Calculated properties

Crystal; System; Theory; Remark; Free energy of the product complex with respect to the isolated reactants at 25 °C [kJ/mol]
Si(GeH₃)(OH)₂-GeH₃ + 2 HF reaction (aqueous, Si-Ge cleavage, SiGe cluster model); reactants plus 3 explicit H2O, preformed etchant complex conc. 1 M, associative mechanism; ωB97M-V/SMD//B3LYP-D4; this method missed its lab check; -96.5
aqueous cleavage of the In-O bond of In(OH)2(H2O)-OSn(OH)3 (a cluster model of an oxide of In, Ga, Zn or Sn, such as IGZO or ITO) by H2O2 (keeping its O-O bond); 3 additional explicit H₂O, etchant at 1 mol L⁻¹, path starting with binding of the new group at the metal center; r2SCAN-D4/SMD//B3LYP-D4; "this method missed its lab check; includes the metal's uptake of water; the metal may hold too few waters; forms with a further bridge, which can be much lower, were left out"; -65.8
the aqueous cleavage of the Si-Ge bond of SiH(GeH3)F-GeH3 (a cluster model of SiGe) by HF2⁻; 3 further explicit waters, etchant at 1 mol/L, associative path; LC-ωPBE-D3(BJ)/SMD//B3LYP-D4; this method missed its lab check; -82.5
the aqueous oxidation of the Si-Sn bond of Si(OH)3-SnH3 (a cluster model of SiGeSn) by peracetic acid; 3 further explicit waters, etchant at 1 mol/L, multistep oxidation; PBE0-D3(BJ)/SMD//B3LYP-D4; this method missed its lab check; -444.9
wet-etch step in which aqueous F⁻ breaks the Si-Sn bond of the SiGeSn cluster model SiH₃-SnH₃; plus 3 explicit H2O, etchant conc. 1 M, proceeding associatively; ωB97M-V/SMD//B3LYP-D4; this method missed its lab check; -16.6
the aqueous cleavage of the Mo-O bond of MoO2(OH)-OMoO2OH (a cluster model of MoO3) by acetic acid; 3 further explicit waters, etchant at 1 mol/L, a path on which the metal first binds the new group; LC-ωPBE-D3(BJ)/SMD//B3LYP-D4; "this method missed its lab check; includes the metal's uptake of water; the metal may hold too few waters; forms with a further bridge, which can be much lower, were left out"; 50.9
the aqueous cleavage of the Si-O bond of Si(OH)3-OHf(OH)3 (a cluster model of a silicate of Hf) by acid hydrolysis with H3O⁺; 3 further explicit waters, etchant at 1 mol/L, associative path; LC-ωPBE-D3(BJ)/SMD//B3LYP-D4; "this method missed its lab check; includes the metal's uptake of water; the metal may hold too few waters; forms with a further bridge, which can be much lower, were left out"; -34.8
the aqueous cleavage of the In-O bond of In(OH)2(H2O)-OZn(OH)(H2O)2 (a cluster model of an oxide of In, Ga, Zn or Sn, such as IGZO or ITO) by HCl; 3 further explicit waters, etchant at 1 mol/L, its parts already together, a path on which the metal first binds the new group; r2SCAN-D4/SMD//B3LYP-D4; "this method missed its lab check; includes the metal's uptake of water; the metal may hold too few waters; forms with a further bridge, which can be much lower, were left out"; -56.3
rupture of the Si–N linkage upon HF₂⁻ attack on SiF₃–NHSiH₃ (a molecular model of silicon nitride) in aqueous media; plus 3 explicit H2O, etchant conc. 1 M, proceeding associatively; PBE0-D3(BJ)/SMD//B3LYP-D4; this method missed its lab check; -68.3
the aqueous cleavage of the Si-Si bond of SiH(SiH3)2-SiH3 (a cluster model of silicon) by OH⁻; 3 further explicit waters, etchant at 1 mol/L, associative path; LC-ωPBE-D3(BJ)/SMD//B3LYP-D4; this method missed its lab check; -48.8
wet-etch step in which aqueous F⁻ breaks the Ge-Si bond of the SiGe cluster model Ge(SiH₃)(OH)₂-SiH₃; no further explicit waters, etchant at 1 mol/L, associative path; ωB97M-V/C-PCM//B3LYP-D4; "this method missed its lab check; with so few waters the separated reactants lie too high, so the etchant seems too reactive"; -18.6
aqueous-phase reaction of HF₂⁻ with SiH₂(OH)-SiH(SiH₃)₂ (Si cluster model) that breaks the Si-Si bond; plus 3 explicit H2O, etchant conc. 1 M, proceeding associatively; ωB97M-V/C-PCM//B3LYP-D4; this method missed its lab check; -99.3
cleavage by aqueous OH⁻ of the Si–N bond in the hydrogen-rich nitride or polysilazane cluster model SiH(NH₂)₂-NHSiH₃; plus 3 explicit H2O, etchant conc. 1 M, proceeding associatively; LC-ωPBE-D3(BJ)/SMD//B3LYP-D4; this method missed its lab check; -21.8
F⁻-induced rupture of the Si–Si bond in the model silicon cluster Si(SiH₃)(OH)₂-SiH₃ in water with NH₄⁺ present; reactants plus 3 explicit H2O, preformed etchant complex conc. 1 M, associative mechanism; ωB97M-V/SMD//B3LYP-D4; this method missed its lab check; -92.4
HF₂⁻-induced Si–C bond scission in SiF₃–CH₃ (low-k OSG cluster model) in aqueous solution; plus 4 explicit H2O, etchant conc. 1 M, proceeding associatively; DLPNO-CCSD(T)/CBS//B3LYP-D4 plus ωB97M-V/SMD solvation; this method missed its lab check; -130.1
oxidation of the germanium model compound GeF₃–GeH₃ at its Ge–Ge bond with AcOOH in water; 3 additional explicit water molecules, 1 M etchant, stepwise oxidation; LC-ωPBE-D3(BJ)/SMD//B3LYP-D4; this method missed its lab check; -377.2
the aqueous cleavage of the Si-N bond of Si(OH)3-N(SiH3)2 (a cluster model of silicon nitride) by water (helped by H2SO4); 3 further explicit waters, etchant at 1 mol/L, its parts already together, associative path; ωB97M-V/SMD//B3LYP-D4; this method missed its lab check; 2.1
the aqueous cleavage of the Si-N bond of Si(OH)2F-NHSiH3 (a cluster model of silicon nitride) by F⁻; 3 further explicit waters, etchant at 1 mol/L, associative path; ωB97M-V/SMD//B3LYP-D4; this method missed its lab check; -23.5
Si-N bond breaking by HF (aqueous, SiO_xN_y cluster model Si(OSiH₃)₃-NHSiH₃); plus 3 explicit H2O, etchant conc. 1 M, proceeding associatively; ωB97M-V/C-PCM//B3LYP-D4; this method missed its lab check; -10.3
aqueous cleavage of the Si-O bond of SiF2-O in the ring SiF2O(SiH2O)4 (a cluster model of SiO2) by F⁻; plus 3 explicit H2O, etchant conc. 1 M, proceeding associatively; LC-ωPBE-D3(BJ)/SMD//B3LYP-D4; this method missed its lab check; 0.6
aqueous reaction Si(NHSiH₃)₃-NH₂ + HF + H₃O⁺ (Si–N cleavage, silicon nitride cluster model); reactants plus 3 explicit H2O, preformed etchant complex conc. 1 M, associative mechanism; ωB97M-V/SMD//B3LYP-D4; this method missed its lab check; -108.0
aqueous-phase reaction of HF₂⁻ with SiH(SiH₃)(OH)-SiH₃ (Si cluster model) that breaks the Si-Si bond; plus 3 explicit H2O, etchant conc. 1 M, proceeding associatively; ωB97M-V/C-PCM//B3LYP-D4; this method missed its lab check; -103.8
the aqueous cleavage of the Si-Si bond of Si(OSiH3)(SiH3)(OH)-SiH3 (a cluster model of silicon with oxygen) by HF2⁻; 3 further explicit waters, etchant at 1 mol/L, associative path; PBE0-D3(BJ)/SMD//B3LYP-D4; this method missed its lab check; -87.0
the aqueous cleavage of the Hf-O bond of Hf(OH)3-OHf(OH)3 (a cluster model of HfO2) by NH2OH (by its O); 3 further explicit waters, etchant at 1 mol/L, a path on which the metal first binds the new group; ωB97M-V/C-PCM//B3LYP-D4; "this method missed its lab check; includes the metal's uptake of water; the metal may hold too few waters; forms with a further bridge, which can be much lower, were left out"; -103.9